With HISS, we obtain for C replacing O near the interface of an amorphous Al$_{2}$O$_{3}$ layer on amorphous InGaZn$_{4}$O$_{7}$ (in the amorphous InGaZn$_{4}$O$_{7}$, 1.9 Å away from interface 1) (remark: one site in one model; one charge is only metastable; the glass itself may hold the carrier; includes a wider rearrangement of the stack; an unsure charge correction; the same calculation in HSE06 missed its lab check) a Fermi level above the amorphous InGaZn$_{4}$O$_{7}$ VBM at which charge states +6 and +4 have equal formation energy of 3.82 eV.